First-principles data

With r2SCAN, we obtain for the indium aluminum gallium selenide In2AlGaSe6 [P1, triclinic] a volume of 27.5 Å³ per atom.